crystal, space group, case, theory, remark, result
Cd5Te4Se, P3m1, interstitial Ni, r²SCAN+rVV10, -, binding energy for single-Ni insertion -1.75 eV; change in cell volume induced by one extra nickel atom 10.5 Å³; M_tot(host cell + one Ni atom) − M_tot(host cell) 0.00 Bohr magnetons
Mg3ZnTe4, P-43m, interstitial Ni, r²SCAN+rVV10, -, binding energy for single-Ni insertion -1.78 eV; change in cell volume induced by one extra nickel atom 1.8 Å³; M_tot(host cell + one Ni atom) − M_tot(host cell) 0.00 Bohr magnetons
Zr₂TaC₃, #139, Ni interstitial, r2SCAN meta-GGA, -, binding energy for single-Ni insertion -3.32 eV; change in cell volume induced by one extra nickel atom 16.6 Å³; M_tot(host cell + one Ni atom) − M_tot(host cell) 0.00 Bohr magnetons
In₂Al₄O₉, #165, Ni interstitial, r2SCAN meta-GGA, "may include the filling of a band, with the framework broken", binding energy for single-Ni insertion -5.55 eV
Ba2Sc2O5, Pbam, interstitial Ni, r2SCAN meta-GGA, -, binding energy for single-Ni insertion -2.23 eV; change in cell volume induced by one extra nickel atom 10.2 Å³; M_tot(host cell + one Ni atom) − M_tot(host cell) 0.00 Bohr magnetons
Zr₆C₃O₂, #12, Ni interstitial, r2SCAN meta-GGA, -, binding energy for single-Ni insertion -0.95 eV; change in cell volume induced by one extra nickel atom 10.3 Å³; M_tot(host cell + one Ni atom) − M_tot(host cell) 0.00 Bohr magnetons
ZrSiO4, I41/amd, interstitial Ni, r2SCAN meta-GGA, -, binding energy for single-Ni insertion -4.20 eV; change in cell volume induced by one extra nickel atom 8.3 Å³; M_tot(host cell + one Ni atom) − M_tot(host cell) 0.00 Bohr magnetons
bixbyite lutetium sesquioxide, -, Ni interstitial, r2SCAN meta-GGA, -, binding energy for single-Ni insertion -3.39 eV; change in cell volume induced by one extra nickel atom 11.3 Å³; M_tot(host cell + one Ni atom) − M_tot(host cell) 0.00 Bohr magnetons
Ti₂CN, #166, Ni interstitial, r2SCAN meta-GGA, -, binding energy for single-Ni insertion -4.40 eV; change in cell volume induced by one extra nickel atom 15.8 Å³; M_tot(host cell + one Ni atom) − M_tot(host cell) 0.00 Bohr magnetons
γ-pentaniobium trisilicide, -, Ni interstitial, r2SCAN meta-GGA, -, binding energy for single-Ni insertion 0.01 eV; change in cell volume induced by one extra nickel atom 10.2 Å³; M_tot(host cell + one Ni atom) − M_tot(host cell) 0.00 Bohr magnetons
anti-bixbyite trizinc dinitride, -, Ni interstitial, r2SCAN meta-GGA, "may include the filling of a band, with the framework broken", binding energy for single-Ni insertion -1.95 eV
MgCdZn₂Se₄, #121, Ni interstitial, r²SCAN+rVV10, -, binding energy for single-Ni insertion -1.93 eV; change in cell volume induced by one extra nickel atom 7.8 Å³; M_tot(host cell + one Ni atom) − M_tot(host cell) 0.00 Bohr magnetons
Sc3SbTe3, I4132, interstitial Ni, r²SCAN+rVV10, -, binding energy for single-Ni insertion 0.10 eV; change in cell volume induced by one extra nickel atom 11.0 Å³; M_tot(host cell + one Ni atom) − M_tot(host cell) 0.00 Bohr magnetons
Fe₇Ni₃, #12, Ni self-interstitial, r2SCAN meta-GGA, with the framework broken, binding energy for single-Ni insertion -2.58 eV
Hf₂Al₄C₅, #166, Ni interstitial, DFT (PBEsol), -, binding energy for single-Ni insertion -1.01 eV; change in cell volume induced by one extra nickel atom 6.4 Å³; M_tot(host cell + one Ni atom) − M_tot(host cell) 0.00 Bohr magnetons
rutile TiO2, P42/mnm, interstitial Ni, r2SCAN meta-GGA, may include the filling of a band, binding energy for single-Ni insertion -2.00 eV